Simulation summary

Mg3Zn3S4Se2 (Cm), P substituting for Se (next to 2 Mg and 2 Zn), 1 in 6 by HSE06 → unit-cell edge length a 14.77 Å, b 3.939 Å, c 9.529 Å, average distance from the dopant site to its 4 nearest neighbors 2.470 Å, lattice volume change on a per-atom basis -0.354 %